Simulation summary

With r2SCAN meta-GGA, we obtain for Ti5Nb2O14 (space group Cmmm) a largest atomic moment of 0.26 μB, a magnetisation of 0.10 T, a size of the spin polarisation at Fermi level of 81 % and a lead of parallel spins over the best other order of 6 meV per magnetic atom.
Calculations on Ba2Bi3 (space group Immm, no. 71) with r²SCAN+rVV10 yield a magnetic moment of 0.0 μB/atom.
Calculations on rock-salt scandium monoarsenide with RPA on RPBE's orbitals, for r²SCAN's lowest face yield a surface energy by the RPA of 0.89 J/m².
Calculations on BaLa2MgO5 (space group Immm, no. 71) with r²SCAN+rVV10 yield a shear modulus of 58 GPa and a Young's modulus of 149 GPa.
With DFT (PBEsol), we obtain for TaNb4C4 (space group I4/m, no. 87) a volume of 12 Å³/atom.
With r2SCAN meta-GGA, we obtain for a neutral Pd vacancy in SmPdSn (space group Pnma, no. 62) (remark: 4f moments left out) a change of the net moment by a vacancy of 0.00 μB.
Calculations on Hf2Ti3C4 (space group C2/m, no. 12) with r2SCAN meta-GGA yield a shear modulus of 153 GPa and a Young's modulus of 366 GPa.
Calculations on the (0001) surface of MgHfO3 (space group R-3) (on: cation) with r2SCAN meta-GGA yield an adsorption energy of H2O on a metal or metalloid ion of -0.98 eV, an adsorption energy of NH3 on a metal or metalloid ion of -1.06 eV and an adsorption energy of H2O on a metal or metalloid ion less that of NH3 of 0.09 eV.
With HSE06 (on a learned potential's structures, which DFT didn't relax again where its forces were small, with any size correction from that potential's own relaxations, and in HSE06's lattice), we obtain for nickel orthogermanate (Ni2GeO4) (space group Fd-3m, no. 227) a migration barrier for interstitial Cu along the easiest path, by HSE06 of 0.216 eV.
Calculations on AgMgGaTe3 (space group Cc, no. 9) with r²SCAN+rVV10 yield a binding energy of a hydrogen-like donor of 20.2 meV, an orbital radius of a hydrogen-like donor of 35.9 Å and a static permittivity that screens a point charge of 9.9.
Calculations on the (013) NbNiSi surface (space group Pnma, no. 62) (without spin polarization) with r²SCAN+rVV10 yield a work function of 4.5 eV.
With r2SCAN meta-GGA, we obtain for Cs3Sr2F7 (space group I4/mmm, no. 139) a formation energy of -3.5 eV/atom.
With r2SCAN meta-GGA, we obtain for Sr4Nb5O15 (space group C2/m) a bulk modulus of 196 GPa.
Calculations on the (112) SrCuF4 surface (space group I4/mcm, no. 140) with r²SCAN+U+rVV10 yield a surface energy of 0.7 J/m2.
Calculations on the (11-20) surface of Sc3Ni2 (space group R-3) (no spin) with r2SCAN meta-GGA yield a work function of 3.1 eV.
With HSE06 hybrid DFT, we obtain for PtGeS (space group Pca21, no. 29) a calculated least direct gap of 2.01 eV.